DFT results

crystal	symmetry	case	theory	calculated band-gap energy [eV]
double perovskite barium yttrium ruthenate	-	-	PBE	0.26
BaCdAs	C2/m	-	r2SCAN	0.55
RbSc2NTe2	P4/mmm	-	r2SCAN+rVV10	0.50
Na2MgI4	Pnma	-	HSE06	4.74
Hf2GeO6	C2/c, #15	-	r2SCAN	5.01
Rb2NaLiTe2	P4/nmm, #129	-	HSE06	2.92
RbS	P-62m, #189	-	HSE06	2.67
CsCu2I3	F-43m, #216	-	HSE06	2.24
RbKNaTe3	Amm2	-	HSE06	0.79
Tl2SiAs2	Ibam	-	HSE06	0.00
marcasite sodium superoxide	-	-	HSE06	2.64
Cs2ScInF6	Fm-3m	-	HSE06	4.95
CsRbPa2Se6	Amm2, #38	-	r2SCANh	2.00
Ag2MnF4	I4/mmm, #139	-	r2SCAN+U	0.47
RuIr2B2	R3m, #160	nonmagnetic calculation	r2SCAN	0.00
BeCN2	I-42d, #122	-	HSE06	5.80
SrPdZrSe3	Cmcm, #63	-	HSE06	0.25
Pd9In	P4/m	-	PBE	0.00
Ce2Al7Sb10	P-4m2, #115	-	PBE	0.00
Ba2SrSnN	Imma, #74	-	r2SCAN+rVV10	0.00
TlHgBr3	Cmcm, #63	-	HSE06	2.52
Y2Bi4Se9	C2/m, #12	-	r2SCAN+rVV10	1.75
LaAcCl6	Pmma, #51	-	r2SCAN+rVV10	4.05
TlBiO2	C2/c	-	PBE	1.87